We ran rev-vdW-DF2 on the band of the bend of SiH bonded to Ge and two Si (2 modes per cell) at the reacting site after the step SiH2Cl2(g) → SiH2Cl* + Cl* (at two bonded surface atoms (bare Ge and bare Ge)) on otherwise H-covered Si(110) (1.3 nm² cell) (remark: the product may have lower forms) and found that its harmonic wavenumber (intensity-weighted mean) is 600 cm-1. When the band of the bend of OH bonded to Si (mixed with the Si-O stretch of OH bonded to Si; motion of the slab's own bonds; the higher in wavenumber of 2 such; 4 modes per cell) at the reacting site before the step O-H* + SiPh(OMe)3 → O-SiPh(OMe)2* + MeOH on α-cristobalite SiO$_{2}$(101) with a single-silanol density of 4.9 nm⁻² (1.6 nm² supercell) is calculated with PBEsol (remark: such values missed their lab check in r2SCAN+rVV10), the harmonic wavenumber (intensity-weighted mean) is 969 cm-1.